* InSb (space group F-43m) doped with 9.0×10²⁰ cm⁻³ Mg occupying 6.25% of the In sublattice, neutral dopants in a periodic supercell, lattice constants fixed at the undoped r2SCAN+rVV10 values, without SOC: HSE06 on r2SCAN geometries (remark: not checked against measurements) free-hole count per dopant 1, computed host Eg without dopants 0.315 eV
* ZnSe (F-43m) with N on 6.25% of the Se sites (1.4×10²¹ cm⁻³), periodic array of neutral dopants, at the undoped r2SCAN lattice, no spin-orbit coupling: HSE06 on r2SCAN geometries (remark: not checked against measurements) free-hole count per dopant 1, computed host Eg without dopants 2.377 eV